Calculated properties

tetragonal platinum cadmium antimonide (PtCdSb3) (I4mm), 2D slab, 2-layer
functional: DFT (LDA)
density of states within about 0.2 eV of the Fermi level: 0.515 states/eV per atom

rhombohedral indium(III) telluride (R-3m), 2D slab, 2-layer
functional: PBE+D3
density of states within about 0.2 eV of the Fermi level: 0.340 states/eV per atom

B2 RuTi, (110) surface plane, t_film = 12.9 Å
functional: DFT-PBE
density of states within about 0.2 eV of the Fermi level: 0.615 states/eV per atom

NiAs-type chromium antimonide (P63/mmc), (10-10) surface plane, t_film = 10.3 Å
functional: DFT-PBEsol
density of states within about 0.2 eV of the Fermi level: 0.528 states/eV per atom
spin polarisation near the Fermi level: 39.30 %
largest spin moment on one atom: 2.999 μB

tetragonal TiNbRu2 intermetallic (P4/mmm), (110) surface plane, t_film = 6.6 Å
functional: DFT-PBEsol
density of states within about 0.2 eV of the Fermi level: 0.759 states/eV per atom

monoclinic TiMoAl6 intermetallic (C2/m), (010) surface plane, t_film = 5.7 Å
functional: DFT (LDA)
density of states within about 0.2 eV of the Fermi level: 0.644 states/eV per atom

cubic palladium diselenide, (001) surface plane, t_film = 9.4 Å
functional: DFT-PBEsol
density of states within about 0.2 eV of the Fermi level: 0.414 states/eV per atom

trigonal AgCuZn3 intermetallic (P3m1)
functional: DFT (LDA)
density of states within about 0.2 eV of the Fermi level: 0.341 states/eV per atom

monoclinic Zr4CN3 (C2/m), (010) surface plane, t_film = 6.5 Å
functional: DFT-PBE
density of states within about 0.2 eV of the Fermi level: 0.459 states/eV per atom

Ag2Cu, (0001) film, about 13 Å thick ({111} on the underlying cubic axes)
functional: WC
density of states within about 0.2 eV of the Fermi level: 0.284 states/eV per atom

trigonal Zr3CN2 (P-3m1), (10-10) surface plane, t_film = 5.6 Å
functional: DFT-PBEsol
density of states within about 0.2 eV of the Fermi level: 0.509 states/eV per atom

hexagonal TlBi2 intermetallic (P6/mmm), (11-20) surface plane, t_film = 11.5 Å
functional: DFT-r2SCAN
remark: doubtful
density of states within about 0.2 eV of the Fermi level: 0.430 states/eV per atom

nickel monosilicide, (001)-oriented slab, roughly 11 Å in thickness, outermost Ni sites occupied by Pd
functional: DFT-PBEsol
density of states within about 0.2 eV of the Fermi level: 0.334 states/eV per atom

trigonal tantalum tungsten nitride (TaWN2) (P3m1), (11-20) surface plane, t_film = 6.1 Å
functional: DFT-PBEsol
density of states within about 0.2 eV of the Fermi level: 0.362 states/eV per atom

AgCuNiSn intermetallic, (110)-oriented slab, roughly 9 Å in thickness, outermost Sn sites occupied by Sb
functional: DFT-PBE
density of states within about 0.2 eV of the Fermi level: 0.431 states/eV per atom

HfNiGeSi (P21/m)
functional: DFT-PBEsol
density of states within about 0.2 eV of the Fermi level: 0.472 states/eV per atom

alpha-titanium (P63/mmc), (0001) surface plane, t_film = 11.5 Å
functional: DFT-PBEsol
density of states within about 0.2 eV of the Fermi level: 1.420 states/eV per atom

monoclinic FeCo2Pt intermetallic (C2/m)
functional: DFT (LDA)
remark: doubtful
density of states within about 0.2 eV of the Fermi level: 1.121 states/eV per atom
spin polarisation near the Fermi level: -43.28 %

hexagonal AuCuSn2 intermetallic (P-6m2), (11-20) surface plane, t_film = 8.5 Å
functional: DFT-PBEsol
density of states within about 0.2 eV of the Fermi level: 0.376 states/eV per atom

Fe2GeSi (P21)
functional: DFT-PBEsol
density of states within about 0.2 eV of the Fermi level: 0.899 states/eV per atom
spin polarisation near the Fermi level: -47.15 %
largest spin moment on one atom: 1.019 μB

Ni3Al4 (C2/m), (001) surface, 13.5 Å film
functional: AM05
density of states within about 0.2 eV of the Fermi level: 0.532 states/eV per atom

CoNiB (Ima2)
functional: DFT-r2SCAN
density of states within about 0.2 eV of the Fermi level: 0.710 states/eV per atom
spin polarisation near the Fermi level: -52.44 %
largest spin moment on one atom: 1.284 μB

hexagonal ScAu3 intermetallic (P63/mmc), (0001) surface plane, t_film = 7.2 Å
functional: DFT-PBE
remark: doubtful
density of states within about 0.2 eV of the Fermi level: 0.661 states/eV per atom

HfZrSe2Te2 (P2/m), sheet, 2 layers
functional: PBE+D3(BJ)
density of states within about 0.2 eV of the Fermi level: 0.185 states/eV per atom